Simulation summary

| crystal | symmetry | case | theory | remark | result |
|---|---|---|---|---|---|
| monoclinic SnThRb₂S₄ | P2/m | - | r²SCAN | - | me* 0.86 m₀ |
| CoAg5 | Cmmm | on the lattice of PtAg5 | GGA-PBEsol | - | magnetic moment per atom 0.27 μB per atom |
| cubic IrMo₃ | Pm3̄n | uniaxially strained by -1% along [111] | r²SCAN | without LO-TO splitting | highest optical phonon frequency at Γ 272 1/cm |
| cubic NbTiF₆ | Fm3̄m | - | TPSS | doubtful: it includes the strain energy of another functional's geometry | formation enthalpy -2.96 eV/atom |